Q: What does LDA give for ZnHgSe2 (P-4m2)?
A: The calculated energy gap is 0.00 eV.

Task: estimate the PET-OMAD-S (machine-learned potential) result for rhombohedral As2Ga5N3 (R3m).
Answer: atomic volume 15.3 Å3/atom